crystal; symmetry; functional; calculated band gap E_g [eV]
Mg2CaAsP; Pnma; HSE06; 2.02
OsSbO4; C2/c; HSE06; 1.02
RbY5Te14 (rubidium yttrium telluride); P2_1/m; HSE06; 0.60
TaSbO5; C2; HSE06; 4.35